| Compound | Case | Functional | Remark | Result |
|---|---|---|---|---|
| reaction Ru(PhEt)(chd)* → Ru(cyclo[C(CHCH3)CHCHCHCHCH])(chd)* + H* on Ru(0001) precovered with 7.5 O per nm² | 1.59 nm² cell, PhEt: ethylbenzene, chd: 1,3-cyclohexadiene | harmonic transition-state theory on RPBE//rev-vdW-DF2 | may be too fast, as any rise to the separated fragments isn't counted; the reactant is unbound in this method, so this means little | log10 of the forward rate constant in s⁻¹ (200 °C) 7.6; log10 of the forward rate constant in s⁻¹ (300 °C) 8.5; log10 of the forward rate constant in s⁻¹ (400 °C) 9.2 |
| the reaction HCOOH* → CHOH* + O* on Mo(110) precovered with 6.2 O per nm² | 1.12 nm² cell | harmonic transition-state theory on rev-vdW-DF2 | this method missed its lab check on clean surfaces' barriers; the layer rearranges into a higher form than its reference, and a lower one may exist; the barrier may be too high, as the path starts above the reactants' lowest state | log10 of the forward rate constant in s⁻¹ (200 °C) 9.5; log10 of the forward rate constant in s⁻¹ (300 °C) 10.2; log10 of the forward rate constant in s⁻¹ (400 °C) 10.6 |
| formation of adsorbed 1,5-cyclooctadiene and H* from cyclo[CH2CH2CH2CHCH2CH2CHCH]* on Rh(211) | cod: 1,5-cyclooctadiene | harmonic transition-state theory on r²SCAN+rVV10//rev-vdW-DF2 | the same calculation in rev-vdW-DF2 missed its lab check on barriers; the slab's lower magnetic state isn't used | log10 of the forward rate constant in s⁻¹ (200 °C) 10.9; log10 of the forward rate constant in s⁻¹ (300 °C) 11.4; log10 of the forward rate constant in s⁻¹ (400 °C) 11.7; log10 of the backward rate constant in s⁻¹ (300 °C, per site at unit coverages) 5.9 |
| elementary step *Ir(hfac)(CO) → *Ir(CO) + *hfac over Ir(211) | hfac: hexafluoroacetylacetonate | harmonic transition-state theory on rev-vdW-DF2 | this method missed its lab check on barriers; no saddle was found on the path | log10 of the forward rate constant in s⁻¹ (200 °C) 11.0; log10 of the forward rate constant in s⁻¹ (300 °C) 11.6; log10 of the forward rate constant in s⁻¹ (400 °C) 12.0; log10 of the backward rate constant in s⁻¹ (300 °C, per site at unit coverages) 8.1 |